Simulation summary

amorphous In-Ga-Zn oxide (In:Ga:Zn = 3:2:1), In atom (bonded to 6 O; 3.71 Å from the defect) at interstitial H (charge -1; as H on metal; nearest metals In at 1.8 Å, In at 1.9 Å, Ga at 2.9 Å, Ga at 3.0 Å and Ga at 3.1 Å); r2SCAN (remark: such values missed their lab check, which had only other elements; a learned potential made the glass; usually not the lowest form at this charge; includes a lasting rearrangement of the glass); quadrupole coupling C_Q of ¹¹⁵In -230 MHz; field-gradient asymmetry η 0.29
gallium zinc oxide (amorphous, 2 Ga per 1 Zn), O atom (bonded to 2 Ga and 1 Zn; 3.38 Å from the defect) at interstitial H (charge -1; as H on metal; nearest metals Ga at 1.5 Å, Ga at 3.3 Å, Zn at 3.3 Å, Ga at 3.3 Å and Ga at 3.4 Å); HSE06 on r2SCAN geometries (remark: such values missed their lab check; a learned potential made the glass; usually not the lowest form at this charge; includes a lasting rearrangement of the glass); quadrupole coupling C_Q of ¹⁷O 5.80 MHz
indium gallium oxide (amorphous, 1 In per 5 Ga), Ga atom (bonded to 4 O; 3.69 Å from the defect) at an O vacancy (charge 0; the missing O was bonded to 3 Ga; nearest metals Ga at 1.4 Å, Ga at 1.7 Å, Ga at 2.8 Å, Ga at 3.1 Å and Ga at 3.3 Å); LAK on r2SCAN geometries (remark: such values missed their lab check; a learned potential made the glass; includes a lasting rearrangement of the glass); quadrupole coupling C_Q of ⁷¹Ga 13.9 MHz
3/4-ML Cl-covered GaN(0001) (ML = one Cl per top Ga), etch step *GaCl + HCl(g) → *GaCl-Cl + H (on 1 N), where Cl is shared with Ga and Ga (HCl splitting its H-Cl bond), initial bond lengths at one Ga site: Ga–N 1.94, 1.95, 1.97 Å, Ga–Cl 2.17 Å, cell area 1.05 nm²; r2SCAN+rVV10 (remark: the polar slab has an unscreened field; the saddle covers only a later part of the step); Bader charge of the reacting N atom at the transition state -1.59 e; Bader charge of the reacting Ga atom at the transition state 1.67 e; Bader charge of the reacting Cl atom at the transition state -0.49 e; Bader charge of the reacting H atom at the transition state 0.38 e
M-phase (P21/c) Hf0.5Zr0.5O2 (-111) film with 6 layers of metal ions and vacuum on both sides, Hf/Zr alternating planes, bare surfaces, 2 Lu_Hf and 1 V_O per 44 Å² cell, dopants in the central layers; r2SCAN on r2SCAN+rVV10 geometries (remark: not checked against measurements); solution energy (taking up bixbyite Lu2O3 and giving off monoclinic HfO2) 0.709 eV per Lu; magnitude of the change on doping in the vacuum-level step 0.02 eV
gas-phase dissociative ionization e⁻ + NiMe2(cod) → NiMe(cod)⁺ + CH3 + 2 e⁻, cod: 1,5-cyclooctadiene; B2GP-PLYP-D3(BJ)//ωB97X-D3(BJ) (remark: not checked against measurements; a ground state's spin is unsure); thermochemical threshold energy at 0 K 8.31 eV
hydroxylated h-La2O3(0001) with 10.0 OH nm⁻², Ti atom (in Cl3Ti; bonded to 3 Cl, and to 3 O of the surface) of the adsorbed product of the step O-H* + TiCl4 → O-TiCl3* + HCl, 0.83 nm⁻² coverage; PBEsol ΔSCF on r2SCAN+rVV10 geometries (remark: its lab check passed, but had no case like this; one of several forms of this termination; the surface is metastable, as it has a lower form; its calibration, in a metal, may not carry over; the product may have lower forms; a little less sure, as it converged slowly; less sure for a transition metal in a compound); core-level Ti 2p3/2 binding energy (from the vacuum level of the adsorbate-free surface, calibrated to one measured line) 460.81 eV
breakdown of HCOOH* into HCO* and OH* on an Mo(110) surface carrying a preadsorbed I layer of 5.3 atoms per nm², A = 1.12 nm²; RPBE//rev-vdW-DF2 (remark: the layer rearranges into a higher form than its reference, and a lower one may exist; any barrier to entering the layer is left out); energy of the transition state relative to the gas-phase reactant 0.76 eV